In2GaN3 (space group Cmc21) / DD-RSH-CAM with spin-orbit coupling / calculated excess of the smallest direct bandgap over the fundamental bandgap at the DD-RSH-CAM level 0.00 eV
RaHfN₂ (space group #129) / DD-RSH-CAM with spin-orbit coupling / calculated excess of the smallest direct bandgap over the fundamental bandgap at the DD-RSH-CAM level 0.14 eV